Computed values

| Formula | Symmetry | Case | Functional | Remark | Result |
|---|---|---|---|---|---|
| beta-gallia | - | Ce substituting for Ga, 1×10²⁰ defects per cm³ on octahedral gallium sites, each of charge +1, ignoring scattering by free electrons and holes, mean over crystal directions | PBEsol (partly with r2SCAN force constants) + T-matrix and Boltzmann transport | the same calculation in r2SCAN missed its lab check on dopants that give free carriers | lattice thermal conductivity at 300 K (with only the defect's mass change) 15.7 W/(m K) |
| 3C-silicon carbide | F-43m, #216 | Cr substituting for C, Q = +2 e, N_unpaired = 2, Cr shifted off the lattice site (quasi-interstitial with adjacent vacancy), free-carrier scattering omitted, N_defect = 1 x 10^20 cm^-3 | PBEsol (partly with r2SCAN force constants) + T-matrix and Boltzmann transport | the same calculation in r2SCAN missed its lab check on dopants that give free carriers; the defect's scattering is probably a little low; leaves out scattering by the defect's spin or reorientation; may not be converged in the phonon mesh; from a small supercell, whose images affect the defect strongly; the force constants are rough; sensitive to a small gap between the defect's levels | lattice thermal conductivity at 300 K (free paths limited by boundaries to 20 nm) 23.2 W/(m K); lattice thermal conductivity at 300 K (free paths limited by boundaries to 100 nm) 40.5 W/(m K); lattice thermal conductivity at 300 K (free paths limited by boundaries to 1000 nm) 56.9 W/(m K) |
| α-Al2O3 | R-3c | C on Al's site, charge -1, no free-carrier scattering, 1e20 defects/cm³ | r2SCAN + T-matrix and Boltzmann transport | this method missed its lab check on dopants that give free carriers; the defect's scattering is probably a little low | lattice thermal conductivity at 300 K (perpendicular to c) 29.8 W/(m K); lattice thermal conductivity at 300 K (along c) 30.7 W/(m K) |
| beta-silicon nitride | - | Sr substituting for Si, defect charge -2, off-center Sr resembling an interstitial next to a vacancy, scattering by free carriers excluded, mean over crystal directions | HSE06 (partly with r2SCAN force constants) + T-matrix and Boltzmann transport | the same calculation in r2SCAN missed its lab check on dopants that give free carriers; the defect's scattering is probably a little low; rough, as it's largely extrapolated to long waves; this method makes the pure crystal's conductivity far too high | lattice thermal conductivity at 300 K (1e21 defects/cm³) 21.1 W/(m K) |